Simulation summary

Within LDA, a neutral N vacancy (site 1 of 6) in InAl2N3 (Cm) (36-atom cell) is found to have a mean outward shift of the defect site's first shell of neighbours of 0.065 Å and a largest shift of a host atom of 0.602 Å.
A v(Sb)[0] center (site 3 of 6) in ordered Ga0.5Al0.5Sb (Pm) (supercell size: 24 atoms) was studied in GGA-PBEsol, where its mean outward shift of the defect site's first shell of neighbours equals -0.265 Å and its largest shift of a host atom equals 0.797 Å.
A neutral Mg vacancy in MgAg (R-3m) (32-atom cell) was studied in LDA, where its mean outward shift of the defect site's first shell of neighbours equals -0.045 Å and its largest shift of a host atom equals 0.085 Å.
A Va(W)[0] center in VWN2 (Imm2) (supercell size: 32 atoms) was studied in r²SCAN, where its mean outward shift of the defect site's first shell of neighbours equals 0.063 Å and its largest shift of a host atom equals 0.091 Å.
Within GGA-PBE, a v(Cd)[0] center (site 1 of 2) in CdZn2S3 (R3) (supercell size: 24 atoms) is found to have a mean outward shift of the defect site's first shell of neighbours of -0.122 Å and a largest shift of a host atom of 0.145 Å.
A v(S)[0] center (3-fold site) in La4MgOS6 (P63mc) (supercell size: 24 atoms) was studied in GGA-PBE, where its mean outward shift of the defect site's first shell of neighbours equals -0.014 Å and its largest shift of a host atom equals 0.181 Å.
Within GGA-PBE, a neutral N vacancy (site 5 of 5) in Ga4Al2N5P (P3m1) (36-atom cell) is found to have a mean outward shift of the defect site's first shell of neighbours of -0.019 Å and a largest shift of a host atom of 0.298 Å.
Within GGA-PBE, a v(As)[0] center (site 3 of 7) in InGaAl5As7 (P1) (supercell size: 28 atoms) is found to have a mean outward shift of the defect site's first shell of neighbours of -0.240 Å and a largest shift of a host atom of 0.616 Å.
A v(O)[0] center in SrSnMoO6 (P312) (supercell size: 27 atoms) was studied in GGA-PBEsol, where its mean outward shift of the defect site's first shell of neighbours equals 0.258 Å and its largest shift of a host atom equals 0.286 Å.
Within GGA-PBEsol, a Zr(Al)[0] center (next to 8 Al, 2 W and 2 Zr) in ZrWAl6 (C2/m) (24-atom supercell at +1% (001) epitaxial strain, {101} in tetragonal indexing) is found to have a mean outward shift of the defect site's first shell of neighbours of 0.048 Å and a largest shift of a host atom of 0.202 Å.
A v(N)[0] center (next to 2 In and 4 Sc) in Sc5InN6 (C2/m) (supercell size: 36 atoms) was studied in GGA-PBEsol, where its mean outward shift of the defect site's first shell of neighbours equals 0.045 Å and its largest shift of a host atom equals 0.130 Å.
Within GGA-PBE, a v(Si)[0] center (site 2 of 2) in ordered Ge0.25Si0.75O2 (C2) (supercell size: 24 atoms) is found to have a mean outward shift of the defect site's first shell of neighbours of -0.193 Å and a largest shift of a host atom of 0.819 Å.